Calculated properties

* Zn4Ga5Al3O16 (space group R3m): HSE06, with r2SCAN's spin-orbit correction computed photodiode band gap 4.12 eV